compound, space group, functional, result
SrPd2Al3, P6/mmm, SevenNet-l3i5 (machine-learned potential), shear modulus (Hill average) 27.53 GPa; Young's modulus (Hill average) 74.39 GPa; elastic constant C11 104.5 GPa; elastic constant C12 59.51 GPa; elastic constant C13 73.61 GPa; elastic constant C33 146.6 GPa
ordered CaS0.25Se0.75, P4/mmm, PBEsol, shear modulus (Hill average) 36.20 GPa; Young's modulus (Hill average) 88.76 GPa; elastic constant C11 99.88 GPa; elastic constant C12 42.28 GPa; elastic constant C13 19.66 GPa
CaAg5, P6/mmm, PET-OMAD-S (machine-learned potential), shear modulus (Hill average) 31.15 GPa; Young's modulus (Hill average) 82.58 GPa; elastic constant C11 115.9 GPa; elastic constant C12 54.45 GPa; elastic constant C13 56.43 GPa; elastic constant C33 148.2 GPa
Pd9AlIn2, Immm, PET-MAD-S 1.6 (machine-learned potential), shear modulus (Hill average) 48.50 GPa; Young's modulus (Hill average) 130.7 GPa; highest zone-centre vibration of the computed cell 236.1 cm⁻¹; energy of mixing from Pd3In and Pd3Al in the I4/mmm structure 1.369 meV/atom; Poisson's ratio (Hill average) 0.347; longitudinal speed of sound in a polycrystal 4.378 km/s